{"compound": "monoclinic ZrHfO4", "space_group": "P21", "system": "sulfur dopant on an oxygen site, ordered alloy structure, 2a position with a local environment of 2 Zr, 1 Hf and 1 O, site–neighbour distances averaging 2.21 Å", "method": "DD-RSH-CAM", "distance from the S atom to its nearest neighbour, Zr (charge -1) [Å]": 2.36, "displacement of the S atom from the lattice site (charge -1) [Å]": 0.41, "distance from the S atom to its nearest neighbour, Zr (charge -2) [Å]": 2.37, "displacement of the S atom from the lattice site (charge -2) [Å]": 0.31}